Crystal	Theory	Remark	Result
dissociation of adsorbed CH2C into adsorbed CHC and an adsorbed H atom on Si-terminated PtSi(011) (axes b < a < c)	r²SCAN+rVV10//rev-vdW-DF2	the same calculation in rev-vdW-DF2 missed its lab check; the surface itself rearranges	activation barrier from the adsorbed reactant 0.79 eV
Si3H8* dissociation to SiH3SiH2* + SiH3* on Si-terminated TiSi2 (C54) (111)	rev-vdW-DF2	this method missed its lab check; an earlier saddle may be higher; it probably has a faster way to split	activation barrier from the adsorbed reactant 0.29 eV; energy of the transition state relative to the gas-phase reactant -0.51 eV
elementary step *Al(N(CH3)2) → *Al + *N(CH3)2 over Mo(111)	r²SCAN+rVV10//rev-vdW-DF2	the same calculation in rev-vdW-DF2 missed its lab check	activation barrier from the adsorbed reactant 0.49 eV
surface reaction Ru(CO)3_ads → Ru(CO)2_ads + CO_ads on RuAl(100), Al termination	optB88-vdW//rev-vdW-DF2	the same calculation in rev-vdW-DF2 missed its lab check	activation barrier from the adsorbed reactant 1.52 eV
Al(C2H5)Cl2(a) → Al(C2H5)Cl(a) + Cl(a) on the Al-terminated (001) face of θ-CuAl2	optB88-vdW//rev-vdW-DF2	the same calculation in rev-vdW-DF2 missed its lab check	activation barrier from the adsorbed reactant 0.26 eV; energy of the transition state relative to the gas-phase reactant -1.51 eV
SiBrI2* → SiI2* + Br* on the Si-terminated Mo3Si(110) surface	optB88-vdW//rev-vdW-DF2	the same calculation in rev-vdW-DF2 missed its lab check	activation barrier from the adsorbed reactant 0.40 eV
NH3* → NH2* + H* on the Si-terminated TaSi2(10-12) surface	r²SCAN+rVV10//rev-vdW-DF2	the same calculation in rev-vdW-DF2 missed its lab check	activation barrier from the adsorbed reactant 1.05 eV; energy of the transition state relative to the gas-phase reactant 0.07 eV
reaction Rh(EtCp)(CO)2* → Rh(cyclo[C(CHCH3)CHCHCHCH])(CO)2* + H* on Rh(111)	RPBE//rev-vdW-DF2	it probably has a faster way to split	activation barrier from the adsorbed reactant 0.83 eV; energy of the transition state relative to the gas-phase reactant -0.52 eV
*CH3C(CH3)O → *CH3C(CH2)O + *H over Ru(0001)	optB88-vdW//rev-vdW-DF2	the same calculation in rev-vdW-DF2 missed its lab check	activation barrier from the adsorbed reactant 0.41 eV; energy of the transition state relative to the gas-phase reactant -0.67 eV
the reaction CH3CH* → CH3* + CH* on Al-terminated γ-TiAl(110)	r²SCAN+rVV10//rev-vdW-DF2	the same calculation in rev-vdW-DF2 missed its lab check; the slab's lower magnetic state isn't used	activation barrier from the adsorbed reactant 1.48 eV
cleavage of adsorbed cyclo[CH(SiH2)CHCHCHCH] into adsorbed cyclopentadienyl and adsorbed SiH2 on the Si-terminated CoSi2(111) surface	optB88-vdW//rev-vdW-DF2	the same calculation in rev-vdW-DF2 missed its lab check	activation barrier from the adsorbed reactant 0.32 eV
the reaction CH3CH2CH3* → CH3CH2CH2* + H* on N/Ti-terminated TiN(100)	optB88-vdW//rev-vdW-DF2	the same calculation in rev-vdW-DF2 missed its lab check	activation barrier from the adsorbed reactant 1.56 eV; energy of the transition state relative to the gas-phase reactant 1.11 eV